| Compound | Symmetry | Theory | Result |
|---|---|---|---|
| RbPdScCl6 | P312 | r2SCAN+rVV10 | volume 29 Å³/atom |
| Ca3Pd9B2Bi | P-3m1 | r²SCAN | interband ε2 (0.5 eV) 76; interband ε2 (0.75 eV) 61; interband ε2 (1 eV) 41; interband ε2 (1.25 eV) 30; interband ε2 (1.5 eV) 22; interband ε2 (2 eV) 16 |
| Bi6Ti3RuO18 | P1 | r²SCAN | magnetisation 0.064 T; spin polarisation at Fermi level 100 % |
| Tl2Cu3RhF12 | C2/m | r2SCAN+U | field gradient Vzz (Tl) 2.84 ×10²¹ V/m²; field gradient's asymmetry (Tl) 0.08; field gradient Vzz (Rh) -25.8 ×10²¹ V/m²; field gradient's asymmetry (Rh) 0.13 |
| ordered Cs0.5Na0.5FeBr4 | P-1 | r2SCAN+U+rVV10 | hole mass (at 11° from [1−10]) 2.1 m_e; hole mass (at 13° from [110]) 7.1 m_e; hole mass (at 5° from c) 40 m_e |
| Mg3In2S6 | R3 | r2SCAN+rVV10 | electrons per atom (filled shells, In 5s) 0.9; band centre from the valence band top (filled shells, In 5s) -6.36 eV; electrons per atom (filled shells, In 5p) 1.5; electrons per atom (filled shells, S 3p) 5.0; band centre from the valence band top (filled shells, S 3p) -2.08 eV |
| SrAl2O4 | C2 | r²SCAN | bulk modulus 85 GPa |
| Gd6NpO12 | R-3 | r2SCAN+U | energy above hull 0.0 meV/atom; density 8.21 g/cm³ |
| Ti2Rh2Au | P4/mbm | r²SCAN | energy of formation -0.7 eV/atom |
| NaSnVCl6 | P-31c | r2SCAN+U+rVV10 | field gradient Vzz (V) 7.29 ×10²¹ V/m²; field gradient's asymmetry (V) 0.00; quadrupole coupling size (V) 9.17 MHz; highest NQR line (V) 1.96 MHz; field gradient Vzz (Cl) 11.0 ×10²¹ V/m²; field gradient's asymmetry (Cl) 0.43 |
| ZrRhIr | P63/mmc | r²SCAN | volume 16 Å³/atom |
| RbCuF4 | P21/c | r²SCAN | mean electron mass 1.80 m_e |
| Ca2FeCoB2 | P-4m2 | r2SCAN+rVV10 | log moment slope with log volume 1.88; hydrostatic bulk modulus 49.2 GPa |
| SrIrZn2 | Cmcm | r²SCAN | interband ε2 (0.5 eV) 42; interband ε2 (0.75 eV) 24; interband ε2 (1 eV) 20; interband ε2 (1.25 eV) 22; interband ε2 (1.5 eV) 22; interband ε2 (2 eV) 20 |
| Y3Pd2PtSn3 | P-62m | r²SCAN | unscreened plasma energy of free electrons 2.77 eV; least unscreened plasma energy over polarisations 2.22 eV; lowest plasmon 14.12 eV; sunlight absorbed by an opaque piece 48 %; daylight through a 10 nm film 28 %; width of hyperbolic range 0.00 eV |
| La3RuAg2 | P2/m | r²SCAN | states at the Fermi level 0.81 per eV per atom |
| Y2IrPt3Ga4 | P-4m2 | r²SCAN | interband ε2 (0.5 eV) 63; interband ε2 (0.75 eV) 50; interband ε2 (1 eV) 36; interband ε2 (1.25 eV) 25; interband ε2 (1.5 eV) 19; interband ε2 (2 eV) 14 |
| LaCrWO6 | P-31c | r2SCAN+U | effective density of valence states at 300 K 4.1e+20 per cm³; distance to the next valence band of its spin 0.00 eV; distance to the valence top of the other spin 1.34 eV |
| LaTiSi | P4/nmm | r²SCAN | shear modulus 39.7 GPa; Young's modulus 98.4 GPa; Poisson ratio 0.24; density 5.09 g/cm³; hydrostatic bulk modulus 61.9 GPa; universal anisotropy index 0.42 |
| Ce2PuN2Te2 | C2/m | r²SCAN | states at the Fermi level 0.52 per eV per atom |
| CaAg6Ge2 | P4/mmm | r²SCAN | quadrupole coupling size (Ge) 26.0 MHz; highest NQR line (Ge) 4.34 MHz |
| Ni14AlSb | P4/mmm | r²SCAN | states at the Fermi level per eV per atom of its element (Ni 3d) 1.18; states at the Fermi level per eV per atom of its element (Al 3p) 0.17; states at the Fermi level per eV per atom of its element (Sb 5s) 0.048; states at the Fermi level per eV per atom of its element (Sb 5p) 0.20 |
| ordered Rb0.5K0.5TlTe | P-3m1 | r2SCAN+rVV10 | hole mass (in the ab plane) 0.48 m_e; hole mass (along c) 0.78 m_e |
| HfTi2NbC4 | P2/m | r²SCAN | absorption of a small sphere in water (400 to 700 nm) 9.8 μm²/μm³; absorption of a small sphere in water (700 to 1350 nm) 9.1 μm²/μm³ |
| VZn3 | R-3m | r²SCAN | nearest neighbours (V–V) 2.55 Å; nearest neighbours (Zn–Zn) 2.55 Å |
| PbRhPuO6 | P-31c | r2SCAN+U | electrons per atom (filled shells, Pu 6d) 1.6; band centre from the valence band top (filled shells, Pu 6d) -4.64 eV; electrons per atom (filled shells, Pu 5f) 4.7; band centre from the valence band top (filled shells, Pu 5f) -2.60 eV; electrons per atom (filled shells, O 2p) 4.6; band centre from the valence band top (filled shells, O 2p) -3.54 eV |
| PbCdIn2Br6 | P4mm | r2SCAN+rVV10 | nearest neighbours (Cd–Br) 2.56 Å; nearest neighbours (Pb–Br) 2.85 Å; nearest neighbours (In–Br) 3.31 Å |
| NaMg2CoH8 | P-3m1 | r2SCAN shifted to the HSE06 gap | onset of direct absorption at 1 per μm 3.87 eV; calculated onset above band gap 0.85 eV; onset of direct absorption at 10 per μm 4.99 eV; direct absorption at 589 nm 0.00 per μm; efficiency of an ideal solar cell 0.5 μm thick by direct absorption 0.1 % |
| HgOsCl5 | P-1 | r2SCAN+rVV10 | volume 25 Å³/atom |
| Na6Sr3P4S16 | R3m | r²SCAN | electron mass (in the ab plane) 3.0 m_e; electron mass (along c) 0.81 m_e |
| Co3(AsO4)2 (cobalt(II) arsenate) | P21/c | HSE | calculated least direct gap 3.60 eV |
| ordered CsI0.2Br0.8 | I4/mmm | r2SCAN+rVV10 | mean Bader basin volume (Cs) 41.4 Å³; mean Bader basin volume (I) 59.4 Å³; mean Bader basin volume (Br) 49.9 Å³ |